DFT (r2SCAN) run on FeNi4 (space group No. 71) finished: formation energy = -0.05 eV/atom
DFT-PBEsol run on stannite Cu2ZnGeS4 (space group I-42m), +2.4% uniaxial strain along [001] (remark: without LO-TO splitting) finished: highest optical phonon frequency at Γ = 366 1/cm
DFT-PBEsol run on monoclinic AlNbO4 (space group C2/m), -2% biaxial strain in the (001) plane finished: lowest optical phonon frequency at Γ (imaginary shown as negative) = 129.1 1/cm, mean high-frequency relative permittivity = 4.173, static refractive index n(0) averaged over directions = 2.043
hybrid DFT (HSE06) run on dicobalt silicide (space group No. 189) finished: lowest optical phonon frequency at Γ (imaginary shown as negative) = 95.04 1/cm